CHCHCCHCHO(a) → CCHCCHCHO(a) + H(a) on the Ru(0001) facet was studied in RPBE//rev-vdW-DF2, where its E$_{a}$ from the adsorbed reactant equals 0.39 eV.
the reaction AlH(CH3CH(CH3)O)* → AlH* + CH3CH(CH3)O* on Al-terminated γ-TiAl(110) was studied in r²SCAN+rVV10//rev-vdW-DF2 (remark: this method puts whole depositions too far uphill; the slab's lower magnetic state isn't used), where its surface reaction energy ΔE, each adsorbate in its own cell equals 0.23 eV.
Mn migration by the interstitial mechanism in Ti [P63/mmc] was studied in r2SCAN, where its μ(Mn) at the transition state equals 0.0 μB, its saddle-point relaxation volume equals 12.7 Å3 and its minimum Mn-Ti distance at the transition state equals 2.08 Å.
A C atom (in C3H9Si; bonded to 3 H and Si; one of 3 alike) of reacted SiMe3Cl (split into C3H9Si (on N) and Cl (on Hf)) on aminated monoclinic HfO2(001), with 3.8 bridging NH2 and 3.8 bridging OH per nm² (coverage 0.95 per nm²) was studied in r²SCAN+rVV10 (remark: the surface is metastable, as it has a lower form; other products may be lower), where its r(C-H) equals 1.09 Å, its r(C-Si) equals 1.86 Å and its height z (z = 0 at the top heavy atom of the adsorbate-free surface) equals 3.5 Å.
Within PBEsol on HSE06 geometries, B on C's site next to O on C's site in 4H-SiC [P63mc] (4H polytype, charge 0, spin 1/2, on the hexagonal site of C and the quasi-cubic site of C, about Cs symmetry, nucleus: Si with 4 C at 1.86 to 1.90 Å, 3.09 Å from the atom with the most spin, mean of 2 alike) (remark: the isotropic part lacks core polarization) is found to have a ²⁹Si a$_{iso}$ of -33.5 MHz and a ²⁹Si anisotropic hyperfine parameter b (with A∥ = a + 2b) of -1.20 MHz.
Within RPBE ΔSCF on r²SCAN+rVV10 geometries, a C atom (bonded to O and Ru, and to 3 Mo of the surface) of intact adsorbed tricarbonyl(2,3-dimethylbutadiene)ruthenium on Mo(110), with half a layer of O in threefold hollows (2×1) (coverage 0.89 per nm²) (remark: its lab check passed, but had no case like this; at best metastable, as a reacted form is lower) is found to have a binding energy of the C 1s photoemission line (zero at the Fermi level, calibrated using one measured line) of 284.65 eV.
Within r2SCAN, an O atom (neighbours Zn at 1.92 Å (which has 3 O), Zn at 2.02 Å (4 O), Zn at 2.11 Å (4 O), In at 2.12 Å (5 O); 3.0 Å from the defect) at an O vacancy holding one H (charge +1; as H on metal; the missing O was bonded to 1 Ga and 2 Zn; nearest metals Ga at 1.8 Å, Zn at 2.1 Å, Zn at 2.8 Å, In at 3.1 Å and Ga at 3.7 Å) in amorphous InGaZnO$_{4}$ with a low mass density of 4.75 g cm⁻³ (remark: such values missed their lab check; a learned potential made the glass) is found to have a C_Q (e²qQ/h) of ¹⁷O of -1.66 MHz and a η (EFG) of 0.68.
Within r2SCAN, an In-vacancy complex ($\mathrm{V_{Si}}$–$\mathrm{In_{Si}}$) in Si (in its lowest form at each charge) (remark: the spin is unsure) is found to have a defect relaxation volume in charge state -1 at E$_{F}$ = E$_{VBM}$ of -11.5 Å3, a relaxation volume of the defect with charge -1, electron chemical potential at the CBM of -8.7 Å3, a change in formation energy per unit tensile biaxial strain in the (001) plane for charge state -1 with the Fermi level at the valence band maximum of 88 meV/%, a strain derivative of the defect formation energy for uniaxial stress along [110] (tensile strain positive), charge state -1, E$_{F}$ at the VBM, minimum over defect orientations of -20 meV/% and an upper limit over orientations of the formation energy vs. tensile strain slope, uniaxial stress along [110], charge -1, Fermi energy at the valence band edge of 102 meV/%.
oxygen vacancy in amorphous indium–zinc oxide (In:Zn atomic ratio 2:1) (168-atom sample no. 7) was studied in DD-PBE0 (remark: a learned potential made the glass; not checked against measurements), where its energy separation E$_{C}$ − E$_{T}$ for the +2/0 transition between the lowest-energy sites of the two charge states equals -0.18 eV.
the first transition state in the aqueous cleavage of the Si-N bond of SiF3-NHSiH3 (a cluster model of silicon nitride) by water (helped by H2SO4) (3 further explicit waters, etchant at 1 mol/L, its parts already together, associative path; at this point: Si-O forms) was studied in B3LYP-D4/C-PCM, where its r(Si–N_leaving) equals 1.682 Å, its imaginary frequency magnitude equals 129 cm^-1, its forming Si–O bond distance equals 2.296 Å and its attack angle relative to the bond to the leaving group equals 83 deg.
Within r²SCAN+rVV10 on rescaled r²SCAN geometries, H at a vacancy trap on the Al sublattice of tetragonal Al3 Nb1 [I4/mmm] (the lowest of the inequivalent Al sites, H next to 2 Nb and 2 Al, including the vacancy's formation, H taken from H2 gas, removed Al referred to the pure element) (remark: not checked against measurements) is found to have an E$_{sol}$ (no ZPE) of 2.09 eV.
Within r²SCAN-D4//ωB97X-D3(BJ), electron-impact ion-pair formation from gas-phase SnOF giving SnF⁺ and O⁻ (remark: not checked against measurements) is found to have a thermochemical threshold E$_{th}$(0 K) of 9.46 eV.